First-principles data

## interstitial O near the interface of amorphous ZrO2 on amorphous Al2O3, 2.6 Å into the amorphous Al2O3 from interface 2, bonded to 2 Al + 1 O at charge +2, bonded to 3 Al at charge -2
TASK results
remark: one site in one model; shallow levels aren't counted; the defect moves or rebonds away from this site; its depth differs with its charge
equilibrium trap charge state with E_F at E_v of a-ZrO2: 2 e
stable defect charge for the Fermi level at the bottom of the conduction band of amorphous ZrO2: -2 e